{"compound": "BiGaO3", "space_group": "Cm", "method": "hybrid DFT (HSE06)", "calculated band-gap energy [eV]": 3.24}
{"compound": "YAlO3", "space_group": "Pnma", "method": "an optimally tuned hybrid with spin-orbit coupling", "calculated band-gap energy [eV]": 8.46}
{"compound": "tetragonal WBi", "space_group": "P-4m2, tetragonal", "method": "r2SCAN+rVV10", "calculated band-gap energy [eV]": 0.00}
{"compound": "orthorhombic Mg5Si", "space_group": "Cmcm, orthorhombic", "method": "DFT (r2SCAN)", "calculated band-gap energy [eV]": 0.00}
{"compound": "orthorhombic NbNi", "space_group": "Pnma, orthorhombic", "system": "no spin", "method": "DFT (r2SCAN)", "calculated band-gap energy [eV]": 0.00}
{"compound": "tetragonal ZnV2OTe2", "space_group": "I-4m2, tetragonal", "method": "hybrid DFT (HSE06)", "calculated band-gap energy [eV]": 0.49}
{"compound": "Bi2InO2S2Cl", "space_group": "I4mm", "method": "hybrid DFT (HSE06)", "calculated band-gap energy [eV]": 1.53}
{"compound": "VAsO4", "space_group": "P21/c", "method": "r2SCAN+U", "calculated band-gap energy [eV]": 1.34}
{"compound": "trigonal Cu5MoO4", "space_group": "P-3, trigonal", "method": "DFT (r2SCAN)", "calculated band-gap energy [eV]": 0.00}
{"compound": "monoclinic TiSbO2", "space_group": "C2/c, monoclinic", "method": "r2SCAN+U+rVV10", "calculated band-gap energy [eV]": 0.00}
{"compound": "monoclinic Ag2Sn2Te3", "space_group": "P21/c, monoclinic", "method": "HSE06 with spin-orbit coupling", "calculated band-gap energy [eV]": 0.00}
{"compound": "monoclinic BaPd3Si5", "space_group": "P21/m, monoclinic", "method": "DFT (r2SCAN)", "calculated band-gap energy [eV]": 0.00}
{"compound": "monoclinic Li2RuNbO6", "space_group": "Pc, monoclinic", "method": "hybrid DFT (HSE06)", "calculated band-gap energy [eV]": 1.79}
{"compound": "monoclinic HgAs2S4", "space_group": "P21/c, monoclinic", "method": "hybrid DFT (HSE06)", "calculated band-gap energy [eV]": 2.84}
{"compound": "orthorhombic FeGa2S5", "space_group": "Pmn21, orthorhombic", "method": "r2SCAN+rVV10", "calculated band-gap energy [eV]": 1.05}
{"compound": "cubic Mo2PN4", "space_group": "Fd-3m, cubic", "method": "r2SCAN+rVV10", "calculated band-gap energy [eV]": 0.00}
{"compound": "rhombohedral Al3VO7", "space_group": "R3, rhombohedral", "method": "DD-r2SCANH", "calculated band-gap energy [eV]": 4.80}
{"compound": "monoclinic CuTe2Cl", "space_group": "P21/c, monoclinic", "method": "hybrid DFT (HSE06)", "calculated band-gap energy [eV]": 1.11, "measured": "optical gap 1.2 eV (single crystal, 298 K, spectral reflectance)"}
{"compound": "triclinic CaCoCrWSe6", "space_group": "P-1, triclinic", "method": "DFT (r2SCAN)", "calculated band-gap energy [eV]": 0.00}
{"compound": "triclinic Re(NH3)2O(OH)2", "space_group": "P1, triclinic", "method": "hybrid DFT (HSE06)", "calculated band-gap energy [eV]": 0.87}
{"compound": "tetragonal trisodium niobate", "space_group": "I-42m, tetragonal", "method": "DFT (r2SCAN)", "calculated band-gap energy [eV]": 4.57}
{"compound": "ScVN2", "space_group": "P63/mmc", "method": "DFT (r2SCAN)", "calculated band-gap energy [eV]": 0.05}
{"compound": "monoclinic Na21CaZr12O35(NO2)", "space_group": "Cm, monoclinic", "method": "hybrid DFT (HSE06)", "calculated band-gap energy [eV]": 4.36}
{"compound": "monoclinic CrMoF7", "space_group": "C2, monoclinic", "method": "HSE06+D3", "calculated band-gap energy [eV]": 2.69}